Q: What does HSE06 give for a freestanding sheet of CoC4N2H4Cl2?
A: The largest local spin magnetic moment μ_spin is 2.693 μ_B.

Q: What does PBEsol give for a neutral V_{Pt} center (site 2 of 3) in Pt-Sn compound Pt5Sn in Cmmm (Sn-rich environment, 36 atoms per supercell)?
A: The defect formation energy is 0.68 eV.

Task: estimate the HSE06 result for a N_{O} center in Ca1 F1 O1 in C2/m (substituted fraction x = 1/8).
Answer: substitutional energy 3.17 eV

Task: estimate the RS-DDH result for a neutral V_{Cu} center in LiCuAl2Se4 (lithium copper aluminum selenide) in I-42m (32-atom supercell) (remark: doubtful).
Answer: net spin magnetisation per cell 1 μ_B

Q: What does PBEsol give for a neutral V_{Te} center (5-fold site) in Sc2Te3 (scandium telluride) in P-1 (Te-rich environment, 30 atoms per supercell)?
A: The defect formation energy is 3.40 eV.

Task: estimate the r2SCAN result for the La-Pd-Rh compound La4PdRh3 in Cm.
Answer: formation energy -0.81 eV/atom

Q: What does r2SCAN give for BeTlSbCl6 in P3?
A: The electron effective mass is 1.44 m_0.

Q: What does PBEsol give for a Mn_{V} center in MgVGaO4 (magnesium vanadium gallium oxide) in Imma (substituted fraction x = 1/4)?
A: The average DOS within approximately ±0.4 eV of the Fermi level is 0.362 states/eV per atom, the spin polarisation in the vicinity of the Fermi level is 92.73 %, the net spin magnetisation per cell is 9.973 μ_B and the largest local spin magnetic moment μ_spin is 3.647 μ_B.

Task: estimate the HSE06 result for Sb substituting for Bi in NiPtBi2O8 in P2/m (1 in 4).
Answer: average DOS within approximately ±0.4 eV of the Fermi level 0.008 states/eV per atom, net spin magnetisation per cell 4 μ_B and largest local spin magnetic moment μ_spin 1.729 μ_B

Task: estimate the r2SCAN result for In3AlN3As in Pm.
Answer: a 5.568 Å, unit-cell parameter b 3.537 Å and lattice parameter c 7.129 Å

Task: estimate the rSCAN result for a neutral V_{N} center (site 2 of 3) in ScAl5N6 (scandium aluminum nitride) in P-4m2 (48-atom supercell) (remark: doubtful: the moment doesn't fit the electron count, so bands are partly filled on this k-mesh).
Answer: net spin magnetisation per cell 0.556 μ_B and largest local spin magnetic moment μ_spin 0.051 μ_B

Q: What does HSE06+D3 give for a freestanding sheet of Mo2 S3 Se3 Ti1 in Cm (thickness 1 layer)?
A: The cleavage energy is 0.35 J/m2.